Calculations on La3ThN4 (Cmmm) with r2SCAN meta-GGA yield an absorptive part of the interband relative permittivity at 3 eV of 3.1 and an absorptive part of the interband relative permittivity at 5 eV of 5.6. With r2SCAN meta-GGA, we obtain for Zr6AlN (R-3) an absorptive part of the interband relative permittivity at 3 eV of 16 and an absorptive part of the interband relative permittivity at 5 eV of 7.7.